{"compound": "ordered Ge0.375Si0.625", "space_group": "Pm, no. 6", "system": "neutral Ge vacancy (site 1 of 3), 32-atom cell", "method": "HSE06", "remark": "doubtful", "total spin magnetic moment of the cell [μB]": 0.500, "largest atomic spin magnetic moment [μB]": 0.200}